DFT results

DFT (PBEsol) gives Ni in an interstitial position in zinc-blende Ge0.5Si0.5 (space group F-43m) (ordered model, neutral) a Ni-Si bond length (3 nearest Si atoms) of 2.31 angstrom, a Ni-Ge bond length (3 nearest Ge atoms) of 2.46 angstrom and an interatomic distance r(Ni–Si) to the 4th closest Si atom of 3.17 angstrom.